Calculated properties

Crystal & System & Functional & Remark & EB(W 4f7/2) (EF = 0, calibrated to one experimental line) [eV] & Tungsten 4f7/2 core-electron binding energy shift (ΔCEBE) from the same level in the substrate [eV] \\
\hline
clean W(110) surface & surface W atom (bonded to 10 W, and to Cl of the adsorbate; level with the adsorbate-free surface's top heavy atom; one of 5 alike) beside the adsorbed product of the step MoO2Cl* → MoO2* + Cl* (earlier: MoO2Cl2 dissociates at its bond to Cl), coverage 0.88 × 10¹⁴ cm⁻² & PBEsol ΔSCF on r2SCAN+rVV10 geometries & its lab check passed, but had no case like this; the product may have lower forms & 31.17 & -0.22 \\